| Formula | Space group | System | Theory | Remark | Result | experiment |
|---|---|---|---|---|---|---|
| CaAlF$_6$ | No. 225 | - | r2SCAN-L | doubtful: it includes the strain energy of another functional's geometry | formation energy -3.28 eV atom⁻¹ | - |
| PdSbF$_6$ | No. 225 | neutral palladium vacancy, 32-atom cell, chemical potentials of the pure elements | DFT-PBEsol | - | formation enthalpy -1.19 eV | - |
| Ti$_2$TaAl$_3$ | No. 65 | (010) surface plane, 11.9 Å thick film | MS-B86bl | doubtful: it includes the strain energy of another functional's geometry | surface energy 1.66 J/m^2 | - |
| Fe2GeSi | P4/mmm | - | DFT-PBEsol | without LO-TO splitting | highest Γ-point phonon frequency 406 cm^-1 | - |
| TaNb$_4$CN$_4$ | No. 107 | (110) surface plane, 4.4 Å thick film | hybrid DFT (HSE06) | - | calculated energy band gap 0.00 eV | - |
| LaCo2Pt3 | Cmmm | - | SevenNet-0 (machine-learned potential) | - | Hill shear modulus 46.43 GPa; VRH-averaged elastic modulus E 126.3 GPa; Poisson's ratio from the Hill-averaged bulk and shear moduli 0.360; isotropic aggregate V$_P$ 3.992 km s⁻¹; isotropic aggregate V$_S$ 1.867 km s⁻¹; Debye temperature from elastic constants 241.0 K | - |
| Au$_3$Cu$_2$ | No. 71 | (001) surface plane, 7.5 Å thick film | TM | doubtful: it includes the strain energy of another functional's geometry | surface energy 1.48 J/m^2 | Cu0.4Au0.6 (alloy): mean surface energy 0.91 J/m² (1123 K) |
| Sr$_2$H$_2$BrI | No. 99 | sulfur incorporated on the bromine sublattice, substituted fraction x = 1/4 | DFT (r2SCAN) | - | total spin magnetic moment of the cell 1 μB; maximum local spin moment 0.689 μB | - |
| Li$_3$Ca$_3$Zn$_5$Sn | No. 44 | - | DFT-PBEsol | - | formation energy -0.19 eV atom⁻¹ | - |
| AuAg$_4$In | - | slab model of the (100) surface, slab thickness of about 13 Å, indexed in the ordered cell, Ag atoms nearest the surface replaced with Pd | DFT-PBEsol | - | work function 4.77 eV | - |
| Ba$_2$CuN$_2$ | No. 139 | (100) surface plane, 8.0 Å thick film | r2SCAN+SOC | - | surface energy 0.78 J/m^2 | - |
| BaCaZnP$_2$ | No. 36 | (100) surface plane, 8.3 Å thick film | optB86b-vdW+U | doubtful: it includes the strain energy of another functional's geometry | surface energy 1.02 J/m^2 | - |
| weberite-type calcium pyroantimonate | - | - | SevenNet-0 (machine-learned potential) | - | formation energy -2.19 eV atom⁻¹ | - |
| Lu$_2$MoWN$_6$ | No. 146 | - | DFT (r2SCAN) | doubtful | hole conductivity effective mass (directional harmonic mean) 0.929 m₀ | - |
| TaMoFe$_4$ | No. 164 | - | HISS | - | N(E) within ~0.4 eV of E$_F$ 0.370 states/eV per atom; spin polarization near the Fermi level 33.41 %; maximum local spin moment 3.041 μB | - |
| CaYAgCu | No. 216 | zinc incorporated on the silver sublattice, substituted fraction x = 1/8 | SG4 | - | N(E) within ~0.4 eV of E$_F$ 0.695 states/eV per atom | - |
| CaAg$_2$SiS$_4$ | No. 23 | - | DFT (r2SCAN) | - | m$_e$* 0.29 m₀ | - |
| Sc3SiSe2 | Immm | - | WC | - | N(E) within ~0.4 eV of E$_F$ 0.357 states/eV per atom | - |
| Hf$_4$AgPd$_3$Cu$_4$ | No. 107 | - | MACE-MPA-0 (machine-learned potential) | - | formation energy -0.42 eV atom⁻¹ | - |
| YNi$_6$Ge$_6$ | No. 191 | - | DFT-PBEsol | - | bulk modulus B 156 GPa | - |
| Ti$_4$Ni$_4$Ge$_3$Si$_5$ | No. 6 | manganese incorporated on the nickel sublattice (site 1 of 4), substituted fraction x = 1/8 | MACE-MPA-0 (machine-learned potential) | - | substitution energy 0.21 eV | - |
| RuNi$_2$Cu$_2$ | No. 166 | (10$\bar{1}$1) surface plane, 8.8 Å thick film | r2SCAN+SOC | - | N(E) within ~0.2 eV of E$_F$ 1.101 states/eV per atom | - |
| In$_5$GaP$_2$Sb$_4$ | No. 8 | - | DFT-PBEsol | - | formation energy -0.09 eV atom⁻¹ | - |
| YScIrZn | - | slab model of the (110) surface, approx. thickness 10 Å, Hf instead of the outermost Sc | BEEF-vdW | - | N(E) within ~0.2 eV of E$_F$ 0.725 states/eV per atom | - |
| Sc$_3$Cu$_4$Sn$_2$ | No. 157 | zinc incorporated on the copper sublattice (9-fold site), substituted fraction x = 1/12 | WC | - | N(E) within ~0.4 eV of E$_F$ 0.561 states/eV per atom | - |
| Zr$_2$O | No. 162 | neutral oxygen self-interstitial, 27-atom host supercell, Zr-rich regime | DFT (r2SCAN) | - | formation enthalpy 1.08 eV | - |
| Hf$_2$Ti$_2$Al$_3$ | No. 65 | scandium incorporated on the hafnium sublattice, substituted fraction x = 1/8 | r2SCAN+D3(BJ)-ATM | - | N(E) within ~0.4 eV of E$_F$ 0.591 states/eV per atom | - |
| InGa3TeSe3 | P3m1 | I substituting for Se (site 2 of 3), 1 in 12 | SevenNet-l3i5+D3(BJ) (machine-learned potential) | - | substitution energy 0.20 eV | - |
| fluorite-type nickel disilicide | - | neutral nickel vacancy, 24-atom host supercell, Si-rich regime | MS2 | doubtful: it includes the strain energy of another functional's geometry | formation enthalpy 1.43 eV | - |
| VB$_3$ | No. 166 | - | DFT-PBEsol | without LO-TO splitting | highest Γ-point phonon frequency 1012 cm^-1 | - |
| BaPdAg2Ga4 | R-3m | (10-10) surface, 6.3 Å film | r2SCAN+D3(BJ)-ATM | - | surface energy 0.96 J/m^2 | - |
| Mn$_2$CoSi | No. 47 | antimony incorporated on the silicon sublattice, substituted fraction x = 1/8 | MACE-MPA-0 (machine-learned potential) | - | substitution energy 2.25 eV | - |